## monoclinic hafnium dioxide in P2₁/c, F substituting for O next to Nb substituting for Hf, charge 0, spin 1, on the O site with 3 Hf at a mean 2.08 Å, about C1 symmetry, nucleus: Nb with 6 O at 2.09 to 2.27 Å and 1 F at 2.22 Å, part of the defect and with the most spin
HSE06 results
local spin population from Voronoi analysis: 1.517 electrons
local s-channel spin population (PAW-sphere projection): 0.009 electrons
site-projected net spin of p character (PAW sphere): 0.014 electrons
d-orbital spin population in the atom's PAW sphere: 1.457 electrons